Simulation summary

crystal & space group & system & theory & remark & result \\
\hline
NiTiGe2(100) & Pmn21 & film thickness 9.8 Å & DFT (LDA) & - & electronic DOS in a window of about ±0.2 eV centered on the Fermi energy 0.584 states/eV per atom \\
PdBa2O3 & - & (100) thin film, around 10 angstroms thick, outermost barium swapped out for strontium & DFT-PBE & - & electronic DOS in a window of about ±0.2 eV centered on the Fermi energy 0.349 states/eV per atom \\
C49 ZrSi2(001) & - & film thickness 5.5 Å & DFT (LDA) & - & electronic DOS in a window of about ±0.2 eV centered on the Fermi energy 0.530 states/eV per atom \\
InGaAsSb & R3m & - & DFT-r2SCAN & - & electronic DOS in a window of about ±0.2 eV centered on the Fermi energy 0.072 states/eV per atom \\
MnP-type NiSi(001) & Pnma & film thickness 5.5 Å & DFT-PBE & - & electronic DOS in a window of about ±0.2 eV centered on the Fermi energy 0.619 states/eV per atom \\
MoNb(010) & Cmmm & film thickness 18.4 Å & DFT-PBE & - & electronic DOS in a window of about ±0.2 eV centered on the Fermi energy 0.793 states/eV per atom \\
AuMg & - & (110) thin film, ca. 9 Å thick & DFT-PBEsol & - & electronic DOS in a window of about ±0.2 eV centered on the Fermi energy 0.369 states/eV per atom \\
C11b NbSi2(001) & - & film thickness 12.2 Å & DFT (LDA) & - & electronic DOS in a window of about ±0.2 eV centered on the Fermi energy 0.359 states/eV per atom \\
beta1-NiZn & P4/mmm & (110) surface, 9.4 Å film & DFT-PBEsol & - & electronic DOS in a window of about ±0.2 eV centered on the Fermi energy 0.486 states/eV per atom \\
Bi & - & (0001) thin film, around 8 angstroms thick, outermost bismuth swapped out for tin & DFT-PBEsol & - & electronic DOS in a window of about ±0.2 eV centered on the Fermi energy 0.741 states/eV per atom \\
TiHfSi4(110) & F222 & film thickness 4.3 Å & DFT-PBE & - & electronic DOS in a window of about ±0.2 eV centered on the Fermi energy 0.495 states/eV per atom \\
CsCl-type CoBe(110) & - & film thickness 7.3 Å & DFT-PBEsol & - & electronic DOS in a window of about ±0.2 eV centered on the Fermi energy 1.020 states/eV per atom; spin polarization near the Fermi level -49.15 %; largest single-site spin moment (m_max) 0.841 Bohr magnetons \\
FeB-type TiSi(100) & Pnma & film thickness 16.3 Å & DFT-PBE & - & electronic DOS in a window of about ±0.2 eV centered on the Fermi energy 0.528 states/eV per atom \\
Ni2Ge(11-20) & P63/mmc & film thickness 7.9 Å & DFT-PBE & - & electronic DOS in a window of about ±0.2 eV centered on the Fermi energy 0.673 states/eV per atom \\
hcp Ag & P63/mmc & (0001) surface, 7.3 Å film & SCC-DFTB (tight binding) & - & electronic DOS in a window of about ±0.2 eV centered on the Fermi energy 0.380 states/eV per atom \\
NbSe2 & P63/mmc & two-dimensional structure, number of layers: 2 & rev-vdW-DF2 & - & electronic DOS in a window of about ±0.2 eV centered on the Fermi energy 0.752 states/eV per atom \\
Ga2Ag2ZrSr(100) & Imm2 & film thickness 4.3 Å & DFT-r2SCAN & - & electronic DOS in a window of about ±0.2 eV centered on the Fermi energy 0.905 states/eV per atom \\
NbTaC2 & - & (110) thin film, ~11 Å slab cut parallel to the {100} planes of the cubic parent structure & DFT-PBEsol & - & electronic DOS in a window of about ±0.2 eV centered on the Fermi energy 0.352 states/eV per atom \\
TlCu2Se2(100) & I4/mmm & film thickness 5.7 Å & DFT-PBE & - & electronic DOS in a window of about ±0.2 eV centered on the Fermi energy 0.536 states/eV per atom \\
Fe & Fm-3m & (111) surface, 3.9 Å film & PW91 & - & electronic DOS in a window of about ±0.2 eV centered on the Fermi energy 1.746 states/eV per atom; spin polarization near the Fermi level 31.25 %; largest single-site spin moment (m_max) 0.552 Bohr magnetons \\
InSb & - & (010) thin film, around 9 angstroms thick, outermost antimony swapped out for phosphorus & DFT-PBE & doubtful & electronic DOS in a window of about ±0.2 eV centered on the Fermi energy 0.481 states/eV per atom \\
Cu & - & (001) thin film, around 7 angstroms thick, outermost copper swapped out for tin & PBE+D3(BJ) & - & electronic DOS in a window of about ±0.2 eV centered on the Fermi energy 0.280 states/eV per atom \\
Co2W2BAs(100) & Pmn21 & film thickness 6.8 Å & DFT-PBEsol & - & electronic DOS in a window of about ±0.2 eV centered on the Fermi energy 0.940 states/eV per atom \\
Mo2WNb(010) & Cmm2 & film thickness 9.1 Å & DFT-r2SCAN & - & electronic DOS in a window of about ±0.2 eV centered on the Fermi energy 0.746 states/eV per atom \\